First-principles data

vdW-DF3-opt2 predicts that Ta6NbN7 (Amm2) has a density of states N(E) averaged over approximately EF ± 0.4 eV of 0.073 states/eV per atom.

MS0 predicts that SrY3Pd4 (Cm, monoclinic) has a density of states N(E) averaged over approximately EF ± 0.4 eV of 0.602 states/eV per atom.

HSE06 gives a Cu-on-Pd substitution in Zr2PtPdAl2 (P-6m2, hexagonal) (site fraction 1/6) (remark: doubtful: the cells may differ in a second way, such as a distortion that only some of them made, so their differences needn't come from the stated change) a density of states N(E) averaged over approximately EF ± 0.4 eV of 0.573 states/eV per atom.

r2SCAN predicts that a neutral vacancy on the Sc sublattice in Sc2Cu2Bi (P4/mbm, tetragonal) (30 atoms/cell) has a density of states N(E) averaged over approximately EF ± 0.4 eV of 0.585 states/eV per atom.

r2SCAN+SOC predicts that a Ca-on-In substitution in rock-salt InP (Fm-3m, cubic) (site fraction 1/16) has a density of states N(E) averaged over approximately EF ± 0.4 eV of 0.464 states/eV per atom.

r2SCAN gives a neutral Cu vacancy in Ba2PtCuSb2 (P-6m2) (24-atom cell) a density of states N(E) averaged over approximately EF ± 0.4 eV of 0.442 states/eV per atom.

r2SCAN predicts that a neutral vacancy on the Sc sublattice in Sc2CS (R-3m, rhombohedral) (28 atoms/cell) has a density of states N(E) averaged over approximately EF ± 0.4 eV of 0.379 states/eV per atom.

LDA predicts that a neutral O interstitial defect in Fe8Al (I4/mmm, tetragonal) (27 atoms/cell) has a density of states N(E) averaged over approximately EF ± 0.4 eV of 0.972 states/eV per atom, a spin polarisation of the electronic states near the Fermi level of 3.71 %, a total spin moment ms of the cell of 52.17 μB and a highest spin magnetic moment among all atomic sites of 2.374 μB.

r2SCAN+SOC predicts that a neutral Mg-on-Ge antisite in Sr2Mg2SiGe (P4mm) (24-atom cell) has a density of states N(E) averaged over approximately EF ± 0.4 eV of 0.234 states/eV per atom.

r2SCAN+SOC predicts that HfTiSi (Pnma, orthorhombic) has a density of states N(E) averaged over approximately EF ± 0.4 eV of 0.847 states/eV per atom.

HISS gives Ca substituting for Mn in Heusler MnCo2Si (Fm-3m) (1 in 8) a density of states N(E) averaged over approximately EF ± 0.4 eV of 0.424 states/eV per atom, a spin polarisation of the electronic states near the Fermi level of -32.80 %, a total spin moment ms of the cell of 38.23 μB and a highest spin magnetic moment among all atomic sites of 3.708 μB.

BEEF-vdW predicts that As substituting for Sb in Y2SbTe (P4/mmm) (1 in 8) (remark: doubtful) has a density of states N(E) averaged over approximately EF ± 0.4 eV of 0.389 states/eV per atom.

LDA predicts that Fe2Ir4GaAl (P4/mmm) has a density of states N(E) averaged over approximately EF ± 0.4 eV of 0.871 states/eV per atom, a spin polarisation of the electronic states near the Fermi level of -56.88 % and a highest spin magnetic moment among all atomic sites of 2.965 μB.

rVV10 predicts that a neutral vacancy on the C sublattice in V3C2 (R-3c, rhombohedral) (40 atoms/cell) has a density of states N(E) averaged over approximately EF ± 0.4 eV of 0.591 states/eV per atom.

r2SCAN gives a Br-on-Se substitution (site 1 of 2) in Pd3AgSe6 (R3, rhombohedral) (site fraction 1/24) (remark: doubtful) a density of states N(E) averaged over approximately EF ± 0.4 eV of 0.438 states/eV per atom.

r2SCAN+rVV10 gives a neutral vacancy on the Ga sublattice in Zr6FeGa2 (P-62m, hexagonal) (27 atoms/cell) a density of states N(E) averaged over approximately EF ± 0.4 eV of 1.076 states/eV per atom.

HSE06 gives a Zr-on-Ti substitution (6-fold site) in Ti2Co (Fd-3m, cubic) (site fraction 1/16) a density of states N(E) averaged over approximately EF ± 0.4 eV of 0.642 states/eV per atom.

BEEF-vdW gives Ti2V2C3N (R-3m, rhombohedral) a density of states N(E) averaged over approximately EF ± 0.4 eV of 0.459 states/eV per atom.

HSE06 predicts that neutral interstitial Ga in SrAg2GaSn (Imm2, orthorhombic) (25 atoms/cell) has a density of states N(E) averaged over approximately EF ± 0.4 eV of 0.294 states/eV per atom.

PBEsol predicts that an Al-on-Zn substitution in Mg3AuZn2 (P4/mmm, tetragonal) (site fraction 1/8) has a density of states N(E) averaged over approximately EF ± 0.4 eV of 0.297 states/eV per atom.

r2SCAN+SOC predicts that V3Ir5 (Amm2, orthorhombic) has a density of states N(E) averaged over approximately EF ± 0.4 eV of 0.794 states/eV per atom.

HSE06 predicts that Ba5Ga2Sb (Fmmm, orthorhombic) has a density of states N(E) averaged over approximately EF ± 0.4 eV of 0.744 states/eV per atom.

LDA gives Ga substituting for Ir in CaIrO3 (P6322) (1 in 6) a density of states N(E) averaged over approximately EF ± 0.4 eV of 0.465 states/eV per atom.

r2SCAN gives Zn substituting for Pd (site 1 of 2) in Co3PtPd2 (P3m1) (12.5% Zn) a density of states N(E) averaged over approximately EF ± 0.4 eV of 0.859 states/eV per atom, a spin polarisation of the electronic states near the Fermi level of -64.56 %, a total spin moment ms of the cell of 25.52 μB and a highest spin magnetic moment among all atomic sites of 2.124 μB.

r2SCAN+rVV10 predicts that Ni2AuIn2 (P3m1) has a density of states N(E) averaged over approximately EF ± 0.4 eV of 0.531 states/eV per atom.

HSE06 predicts that a Gd-on-Y substitution (15-fold site) in Mn5Si3-type Y5Si3 (site fraction 1/20) has a density of states N(E) averaged over approximately EF ± 0.4 eV of 0.430 states/eV per atom, a spin polarisation of the electronic states near the Fermi level of 3.56 %, a total spin moment ms of the cell of 8.054 μB and a highest spin magnetic moment among all atomic sites of 7.237 μB.

r2SCAN gives Ba8Rh3Ag (R-3m, rhombohedral) a density of states N(E) averaged over approximately EF ± 0.4 eV of 0.615 states/eV per atom.

PBEsol predicts that a neutral vacancy on the Mo sublattice (site 2 of 8) in WMo9Ge4Si2 (P1, triclinic) (32 atoms/cell) has a density of states N(E) averaged over approximately EF ± 0.4 eV of 0.613 states/eV per atom.

EV93 gives an Au-on-Ni substitution (16-fold site) in NbNi5 (F-43m, cubic) (5% Au substitution) a density of states N(E) averaged over approximately EF ± 0.4 eV of 0.882 states/eV per atom.

HSE06 predicts that a neutral vacancy on the Ru sublattice (site 2 of 3) in Sc4Ru3Pd (P4/mmm, tetragonal) (32 atoms/cell) has a density of states N(E) averaged over approximately EF ± 0.4 eV of 0.364 states/eV per atom.

HSE06 gives an O-on-N substitution (next to 5 Hf and 1 Ti) in Hf2TiN3 (P21/m, monoclinic) (site fraction 1/12) a density of states N(E) averaged over approximately EF ± 0.4 eV of 0.297 states/eV per atom.

r2SCAN+rVV10 predicts that a Pb-on-Sn substitution in Ta3Sn (P4/mmm, tetragonal) (site fraction 1/8) has a density of states N(E) averaged over approximately EF ± 0.4 eV of 0.649 states/eV per atom.